According to optB86b-vdW+U, the (11-20) surface of FrCrSe2 (R-3m) (7.7 Å film) has a net moment of 0.8 μB/atom. According to DFT (r2SCAN), the (10-10) surface of trigonal Sn2InPd2Au (P-3m1, no. 164) (15.9 Å film) (remark: doubtful: the cells may differ in a second way, such as a distortion that only some of them made, so their differences needn't come from the stated change) has a surface energy of 0.3 J/m2. According to hybrid DFT (HSE06), WPt3Ni (C2/c) (remark: doubtful: it includes the strain energy of another functional's geometry) has an energy of formation of -0.3 eV/atom. At the PET-OMat-S (machine-learned potential) level, trigonal Bi3Sc9CN2 (P-3m1, no. 164) shows a transverse speed of sound in a polycrystal of 2.717 km/s and an elastic Debye temperature of 340.3 K. At the DFT (PBEsol) level, a neutral Ir-on-Co antisite in Ir2CoGa4 (R-3m) (28-atom cell, from the pure elements) shows a defect formation energy of 0.0 eV. At the HISS level, a neutral copper vacancy defect in tetragonal Cu2YSb2S2O4 (I4/mmm, no. 139) (44-atom cell) shows a density of states within about 0.4 eV of the Fermi level of 0.192 states/eV per atom. According to DFT (r2SCAN), Hg13Bi2Se9Te6 (P1) (far pair) has a shortest distance between the two Bi atoms of 6.746 Å. At the DFT (PBEsol) level, Ba substituting for Rb (site 3 of 3) in Rb3KZn2Ge2 (Pm) (1 in 12) shows a substitution energy of -0.4 eV. At the DFT (r2SCAN) level, neutral copper on the silver site in orthorhombic Cu4AgTi3 (Pmm2, no. 25) (32-atom cell, from the pure elements) shows a defect formation energy of -0.4 eV. According to DFT (PBEsol), zinc replacing aluminum in cubic AlCoRuTa (F-43m, no. 216) (1 in 8) has a density of states within about 0.4 eV of the Fermi level of 0.591 states/eV per atom, a spin polarisation near the Fermi level of 35.79 %, a net spin moment of the cell of 6.358 μB and a largest spin moment on one atom of 0.735 μB. At the DFT (PBEsol) level, orthorhombic Ga3Fe13 (Amm2, no. 38) shows a net moment of 1.8 μB/atom. At the DFT (r2SCAN) level, the (100) surface of tetragonal Al3In2Sb5 (I-4m2, no. 119) (8.9 Å film) shows an electron affinity of 4.0 eV. According to hybrid DFT (HSE06), the (010) surface of monoclinic PbK2SeTe (P21/m, no. 11) (9.0 Å film) has a surface energy of 0.1 J/m2. At the DFT (PBEsol) level, a neutral W-on-Zn antisite in WPd6Zn (P4/mmm) (32-atom cell, from the pure elements) shows a defect formation energy of 2.6 eV. At the DFT (PBEsol) level, monoclinic InAsS (P21/m, no. 11) shows a lattice constant a of 3.946 Å, a lattice constant b of 3.835 Å and a lattice constant c of 8.417 Å. According to DFT-LDA, a 2D sheet of rhombohedral TaZr3Te8 (R-3m, no. 166) (2 layers) (remark: doubtful) has a density of states within about 0.2 eV of the Fermi level of 0.390 states/eV per atom. According to DFT-LDA, the (100) surface of tetragonal Tl2MgSiTe4 (I-42m, no. 121) (4.2 Å film) has a computed smallest direct gap of 0.920 eV. At the DFT (r2SCAN) level, the (010) surface of monoclinic MnCoY2O6 (P21/c, no. 14) (5.6 Å film) shows a mean distance to the nearest neighbour of 1.928 Å, a distance between the film's outermost nuclei of 4.524 Å and a shortest distance between two atoms of 1.813 Å. At the DFT (PBEsol) level, a (110)-oriented film of PdSc (about 9 Å thick, with Hf for the outermost Sc) shows a mean distance to the nearest neighbour of 2.653 Å, a height between the outermost atoms of 8.050 Å and a distance from a replaced site to the nearest atom of the rest of the film of 2.600 Å. According to DFT (PBEsol), phosphorus replacing tin in tetragonal TiSn2O4 (P42/mbc, no. 135) (1 in 8) has a substitution energy of 0.2 eV. At the DFT (r2SCAN) level, the (100) surface of tetragonal AlGaBaTe4 (P4/nbm, no. 125) (4.2 Å film) shows a computed smallest direct gap of 2.146 eV. According to DFT-LDA, the (110) surface of monoclinic Pt2BaSb2 (C2/m, no. 12) (19.1 Å film) has a work function of 3.7 eV. At the DFT-LDA level, L12 Ni3Sn (Pm-3m) shows a density of states within about 0.4 eV of the Fermi level of 0.817 states/eV per atom. At the PBEsol+DMFT level, monoclinic NiWHfSi3 (Pm, no. 6) shows a largest lasting moment of a d shell in the paramagnet of 0.063 μB, a largest instantaneous moment of a d shell of 1.017 μB and a mass enhancement of the quasiparticles of 1.102.